Computed values

thermal ALD of TiSi₂ on Si-terminated C54 TiSi₂(111) using TiBr₄ followed by SiH₂I₂, doses: 10 Pa for 2 s then 100 Pa for 10 s, with 5 s purges by a mean-field microkinetic model on r2SCAN+rVV10//rev-vdW-DF2 (worse than guessing on published processes) (remark: this model missed its lab check; saturation is unsure, as dense layers rebuild the surface; etching; that may be false, as this functional puts deposition too far uphill) -> net Si growth per cycle at 400 °C -0.95 atoms/nm², net Ti growth per cycle at 400 °C -0.48 atoms/nm²
thermal TaSi₂ ALD on TaSi₂(101̄2) with Si termination (TaCp(CO)4 precursor pulse, then SiH₃CH₃ co-reactant pulse), doses: 10 Pa for 2 s then 100 Pa for 10 s, with 5 s purges by a mean-field microkinetic model on r2SCAN+rVV10//rev-vdW-DF2 (worse than guessing on published processes) (remark: this model missed its lab check; the model has no sink for the precursor's carbon, so any that stays limits growth; saturation is unsure, as dense layers rebuild the surface; no growth of TaSi2, with solid TaC favoured; that may be false, as this functional puts deposition too far uphill) -> net Si growth per cycle at 100 °C 0.00 atoms/nm², net Ta growth per cycle at 100 °C 0.00 atoms/nm², net Si growth per cycle at 200 °C 0.00 atoms/nm², net Ta growth per cycle at 200 °C 0.00 atoms/nm²
thermal ALD of WSi2 on Si-terminated tetragonal WSi2(112) from W(CO)6, then SiCl4, then H2, doses: 10 Pa for 2 s then 100 Pa for 10 s then 100 Pa for 10 s, with 5 s purges by a mean-field microkinetic model on rev-vdW-DF2 (worse than guessing on published processes) (remark: this model missed its lab check; growth from the precursor alone may be false; the model has no sink for the precursor's carbon, so any that stays limits growth; no growth of WSi2, with solid WC favoured; that may be false, as this functional puts deposition too far uphill; not yet steady) -> net Si growth per cycle at 200 °C 0.00 atoms/nm², net W growth per cycle at 200 °C 0.021 atoms/nm²